Y<sub>2</sub>Zr<sub>2</sub>Ag (I4/mmm) | SevenNet-0 (machine-learned potential) (remark: doubtful: it relaxed to a cell whose proportions differ from the given one's by over 8%; without LO-TO splitting) | highest-frequency Γ mode without LO–TO splitting: 131 cm-1
Al<sub>4</sub>NAs<sub>2</sub>Sb (I-4), keeping the Ga<sub>4</sub>NAs<sub>2</sub>Sb lattice | LAK | calculated minimum vertical band gap: 0.892 eV
La<sub>2</sub>YCd<sub>3</sub> (P-3m1) | DFT-r2SCAN | density of states within about 0.4 eV of the Fermi energy: 0.985 states/eV per atom | mixing energy relative to LaCd and YCd in the Pm-3m structure: 17.12 meV/atom
Rb<sub>2</sub>NbSeBr<sub>3</sub>Cl<sub>2</sub> (Fmm2) | r2SCAN+D3(BJ)-ATM (remark: doubtful) | direction-averaged hole mass m<sub>h</sub> (harmonic mean): 1.190 m_0
AlZn<sub>3</sub> (R-3m) | MS2 | density of states within about 0.2 eV of the Fermi energy: 0.286 states/eV per atom | average electron speed at the Fermi level: 13.82 10⁵ m/s
Hf2InN (R-3m) | DFT-HSE06 (remark: without LO-TO splitting) | highest-frequency Γ mode without LO–TO splitting: 540 cm-1
Ta<sub>4</sub>CN<sub>3</sub> (Cmm2) | DFT-PBEsol | Θ<sub>D</sub> (elastic): 587.3 K
CuZnSn<sub>2</sub>Sb<sub>4</sub> (I-4), P = 4.5 GPa | DFT-r2SCAN | lowest Γ-point phonon frequency excluding acoustic modes (imaginary reported as negative): 44.08 cm-1